First-principles data

compound & symmetry & system & method & remark & result \\
\hline
Ba$_2$SrAg & R3m & - & PET-MAD-S 1.6 (machine-learned potential) & without LO-TO splitting & highest zone-center phonon 100 cm⁻¹ \\
Ti$_3$Ru$_8$Al$_5$ & I4mm & - & PBEsol & - & density of states within about 0.4 eV of the Fermi level 0.683 states/eV per atom \\
Ti$_3$Pt$_2$Si$_3$ & Cmcm & - & PBEsol & - & density of states within about 0.4 eV of the Fermi level 0.593 states/eV per atom \\
(100)-oriented YZnNiGe$_2$ surface & I-4m2 & 4.0 Å film & r2SCAN+rVV10 & doubtful & density of states within about 0.2 eV of the Fermi level 0.310 states/eV per atom \\